r2SCAN gives ScPdAgGa (#216) an average volume of scandium atoms by Bader partitioning of 10.5 Å3, an average volume of palladium atoms by Bader partitioning of 20.9 Å3, an average volume of silver atoms by Bader partitioning of 19.3 Å3 and an average volume of gallium atoms by Bader partitioning of 16.0 Å3.

r2SCAN gives Ba2InGa2 (#15) a lightness (L*) of 78, a color coordinate a* of 1, a b* of 4 and a chroma C* of 4.

r2SCAN predicts that Y2Sc2C (#164) has a closest Sc–C contact distance of 2.32 Å and a smallest yttrium–yttrium separation d_min of 3.42 Å.

r2SCAN predicts that La2Mg3Ag (#25) has a bulk modulus of 38 GPa.

HSE06 predicts that ScGaO3 (#194) has a theoretical smallest direct band-gap energy Eg,dir of 4.82 eV and a theoretical band gap in the presence of spin-orbit coupling of 4.71 eV.

r2SCAN predicts that NiGe64 (R-3m) has a ΔE_hull of 29 meV/atom, an atomization energy per atom of 3.87 eV atom⁻¹ and a density ρ of 5.32 g/cm3.

r²SCAN+U gives Ni2PdNpO8 (Cmmm) a formation energy of -1.5 eV atom⁻¹.

r²SCAN+U+rVV10 predicts that RbPbVBr6 (C2) has a conduction-band effective mass of 19.00 mₑ.

r²SCAN+rVV10 gives CaCuScTe3 (P21/m) a tellurium 5p occupation number per atom of 4.9 and a tellurium 5p band centre (filled states only, valence band top at zero) of -2.93 eV.

r²SCAN+rVV10 shifted to the HSE06 gap predicts that Na(H2S)(SeH) (#12) has a long-wavelength refractive index of 1.67, a high-frequency dielectric constant ε∞ of 2.78, a real refractive index (589 nm) of 1.71, a zero-frequency electronic birefringence Δn(0) of 0.170, a 589 nm birefringence of 0.202 and an Abbe number (νd) of 20.

r²SCAN+rVV10 predicts that Li2ZnAt4 (#121) has a hole effective mass mh* in the (001) plane of 1.4 mₑ and a hole effective mass along the c axis of 1.3 mₑ.

r²SCAN+rVV10 predicts that Ga2TeSe2 (#9) has an electron density-of-states effective mass of 0.19 mₑ, a conduction-band effective DOS at 300 K of 2.1e+18 cm⁻³, an energy separation to the next conduction band of 0.17 eV, a hole effective mass of 0.81 mₑ, a density-of-states mass md* for holes of 1.1 mₑ and a VB effective density of states at 300 K of 3e+19 cm⁻³.

r²SCAN+U gives CrSiO2 (#13) a bulk modulus of 152 GPa.

r2SCAN predicts that Mo2CoPt (#47) has a DOS(EF) (with SOC) of 0.48 per eV per atom.

r2SCAN gives Ba2Pt4AgGa3 (#115) an average Bader charge of Ba of 1.32 e, an average Bader charge of Pt of -1.03 e, an average Bader charge of Ag of -0.04 e and an average Bader charge of Ga of 0.50 e.

r2SCAN gives BaZn2Al2 (#139) a lightness (L*) of 80, a color coordinate a* of -3, a b* of 3 and a chroma C* of 4.

r2SCAN gives Ca8Fe3N8 (#12) an elastic modulus c11 of 120 GPa, an elastic modulus c12 of 46.3 GPa, an elastic modulus c13 of 50.4 GPa, an elastic modulus c22 of 184 GPa, an elastic modulus c23 of 52.0 GPa and an elastic modulus c33 of 159 GPa.

r2SCAN gives recoil-free γ-ray resonance absorption by iridium-193 in Y2Ir3ZnSi4 (#115) an average Mössbauer isomer shift (IS) referenced to iridium metal of 0.95 mm/s.

r2SCAN predicts that La4Pd3Au (Pmm2) has an elastic modulus c11 of 90.0 GPa, an elastic modulus c12 of 54.8 GPa, an elastic modulus c13 of 58.5 GPa, an elastic modulus c22 of 90.4 GPa, an elastic modulus c23 of 68.4 GPa and an elastic modulus c33 of 86.3 GPa.

r2SCAN predicts that Ca2ScNbO6 (C2/m) has an electron effective mass along [010] of 0.53 mₑ, an electron effective mass along [001] of 0.78 mₑ and a conduction-band effective mass along the bc-plane normal of 5.8 mₑ.

r2SCAN gives CaAu4Si2 (#65) an absorption cross section per unit volume of a small sphere in water from 400 to 700 nm of 20 μm²/μm³ and an absorption cross section per unit volume of a small sphere in water from 700 to 1350 nm of 7.2 μm²/μm³.

r2SCAN gives Y2Ru2Zn3 (C2/m) a lightness (L*) of 78, a color coordinate a* of 0.00, a b* of 0.00 and a chroma C* of 0.00.

r2SCAN gives CuAu8Sn2 (#71) a formation energy of 0.0 eV atom⁻¹.

r²SCAN+U shifted to the HSE06 gap predicts that CdNiPuO6 (#15) has a long-wavelength refractive index of 2.44, a high-frequency dielectric constant ε∞ of 5.98, a real refractive index (589 nm) of 2.67, a zero-frequency electronic birefringence Δn(0) of 0.366, a 589 nm birefringence of 0.477 and an energy at which direct absorption first reaches 1 per micrometre of 2.49 eV.

r2SCAN predicts that MnRuPdAl (#216) has an average Bader charge of Mn of 0.81 e, an average Bader charge of Ru of -1.40 e, an average Bader charge of Pd of -1.25 e and an average Bader charge of Al of 1.84 e.

r2SCAN predicts that Zr2TiN (Immm) has a lightness (L*) of 77, a color coordinate a* of 0.00, a b* of 4 and a chroma C* of 4.

r²SCAN+rVV10 shifted to the HSE06 gap gives LiAuCl4 (C2/c) a long-wavelength refractive index of 2.07, a high-frequency dielectric constant ε∞ of 4.27, a real refractive index (589 nm) of 2.20, a zero-frequency electronic birefringence Δn(0) of 0.325, a 589 nm birefringence of 0.402 and an energy at which direct absorption first reaches 1 per micrometre of 2.81 eV.

r2SCAN predicts that La2NiPd4Sb3 (P-4m2) has a modulus of the Ni atomic spin moment with SO coupling of 0.75 Bohr magnetons.

r2SCAN predicts that Ti3Cu2Ga4 (#12) has a closest Cu–Ga contact distance of 2.36 Å, a closest Ti–Ga contact distance of 2.75 Å and a closest Ti–Cu contact distance of 2.77 Å.

r2SCAN predicts that Ni2Pt8Zn (C2/m) has a modulus of the Ni atomic spin moment with SO coupling of 1.02 Bohr magnetons, a modulus of the Pt atomic spin moment with SO coupling of 0.19 Bohr magnetons and a net spin magnetisation including spin-orbit coupling of 3.39 μB per formula unit.

r2SCAN predicts that Tl4Si5O12 (#15) has an average volume of thallium atoms by Bader partitioning of 32.5 Å3, an average volume of silicon atoms by Bader partitioning of 2.8 Å3 and an average volume of oxygen atoms by Bader partitioning of 17.5 Å3.

r2SCAN predicts that TlZn4Sb3O12 (R3) has a bulk modulus of 131 GPa.